First-principles data

Crystal  Case  Theory  Remark  Result
C on Si's site with added H near the interface of SiO2 on 4H-SiC(11-20)  2.3 Å into the 4H-SiC from interface 1  r2SCAN  one site in one model; not checked against measurements  energy required to remove the H atom to a free neutral atom at fixed defect charge 0 2.03 eV; binding energy with respect to free atomic hydrogen for a mid-gap Fermi level in 4H-SiC (positive means favourable) 2.03 eV; H binding energy Eb (free-atom reference, positive if bound, EF at the 4H-SiC CBM) 2.27 eV
V_N with H added near the fully strained Al0.25Ga0.75N/GaN(0001) interface  1.0 Å into the Al0.25Ga0.75N from interface 1, the Ga face, (0001), of GaN against Al0.25Ga0.75N  HISS  one site in one model; the passivant doesn't stay bonded at the defect; its depth differs with its charge; not checked against measurements  energy required to remove the H atom to a free neutral atom at fixed defect charge +3 1.75 eV; Eb vs. free H atom (EF = EV of GaN, positive when bound) 2.80 eV
O dangling bond (backed by three Hf) with added H near the interface of amorphous HfO2 on monolayer WS2  1.5 Å into the amorphous HfO2 from interface 2  HISS  one site in one model; the defect moves or rebonds away from this site; a lower structure may be missing; not checked against measurements  Eb (>0 bound, free H atom reference) with EF at the VBM of ML WS2 4.64 eV
N_O-H complex near the a-Al2O3/a-InGaZnO4 interface  6.5 Å into the amorphous InGaZnO4 from interface 1  r2SCAN  one site in one model; includes a wider rearrangement of the stack; the passivant doesn't stay bonded at the defect; an unsure charge correction; not checked against measurements  energy required to remove the H atom to a free neutral atom at fixed defect charge +4 4.59 eV
Cu on In's site with added H near the interface of amorphous HfO2 on amorphous In2O3  3.2 Å into the amorphous In2O3 from interface 1  HISS  one site in one model; includes a wider rearrangement of the stack; its depth differs with its charge; not checked against measurements  energy required to remove the H atom to a free neutral atom at fixed defect charge +3 5.08 eV; energy required to remove the H atom to a free neutral atom at fixed defect charge +2 4.72 eV; energy required to remove the H atom to a free neutral atom at fixed defect charge +1 4.44 eV; energy required to remove the H atom to a free neutral atom at fixed defect charge 0 5.44 eV; energy required to remove the H atom to a free atom, with the Fermi level at midgap of amorphous In2O3 4.99 eV; detachment energy of hydrogen as a free atom when the Fermi level lies at the conduction band edge of amorphous In2O3 4.02 eV
an O vacancy with added H near the interface of HfO2/SiO2 on Si(001)  0.1 Å into the amorphous SiO2 from interface 1, the upper (001) face of Si against SiO2  r2SCAN  one site in one model; not checked against measurements  energy required to remove the H atom to a free neutral atom at fixed defect charge 0 1.42 eV; dissociation energy to release a free H atom with the Fermi level at the VBM of Si (positive if bound) 2.05 eV; binding energy relative to an isolated H atom with the Fermi level at Si midgap (positive = bound) 1.67 eV; H detachment energy to a free atom (electron chemical potential at the Si conduction band bottom, positive if bound) 1.64 eV
substitutional B on the Si site with added H near the HfO2/Si(001) interface  3.1 Å into the Si from interface 1, the upper (001) face of Si against HfO2  HISS  one site in one model; the passivant doesn't stay bonded at the defect; its depth differs with its charge; not checked against measurements  energy required to remove the H atom to a free neutral atom at fixed defect charge 0 2.80 eV; dissociation energy to release a free H atom with the Fermi level at the VBM of Si (positive if bound) 2.80 eV; binding energy relative to an isolated H atom with the Fermi level at Si midgap (positive = bound) 2.25 eV; H detachment energy to a free atom (electron chemical potential at the Si conduction band bottom, positive if bound) 1.55 eV
two-Si-coordinated N dangling bond with extra H near the interface of Si3N4 and the polar faces of Al0.25Ga0.75N  3.4 Å into the amorphous Si3N4 from interface 2, the N face, (000-1), of Al0.25Ga0.75N against Si3N4  r2SCAN  one site in one model; a lower structure may be missing; a form with H as a separate proton is probably lower; not checked against measurements  energy required to remove the H atom to a free neutral atom at fixed defect charge 0 4.26 eV; Eb vs. free H atom (EF = EV of Al0.25Ga0.75N, positive when bound) 4.26 eV
W on Ga's site with added H near the interface of amorphous Al2O3 on β-Ga2O3(-201)  0.3 Å into the β-Ga2O3 from interface 1  HISS  one site in one model; the passivant doesn't stay bonded at the defect; not checked against measurements  energy required to remove the H atom to a free neutral atom at fixed defect charge +3 2.96 eV; energy required to remove the H atom to a free neutral atom at fixed defect charge +2 2.26 eV; binding energy (positive if bound) relative to a free H atom (Fermi level at the VBM of β-Ga2O3) 6.15 eV; binding energy (positive if bound) relative to a free H atom (Fermi level at mid-gap of β-Ga2O3) 3.47 eV
C_O-H complex near the a-Al2O3/a-In3GaZn2O8 interface  5.3 Å into the amorphous In3GaZn2O8 from interface 1  r2SCAN  one site in one model; includes a wider rearrangement of the stack; its depth differs with its charge; not checked against measurements  energy required to remove the H atom to a free neutral atom at fixed defect charge +4 -0.80 eV
C on O's site with added H near the interface of amorphous SiO2 on amorphous InGaZnO4  1.7 Å into the amorphous InGaZnO4 from interface 1  HSE06  one site in one model; includes a wider rearrangement of the stack; not checked against measurements  energy required to remove the H atom to a free neutral atom at fixed defect charge +2 1.88 eV; energy required to remove the H atom to a free neutral atom at fixed defect charge +1 2.87 eV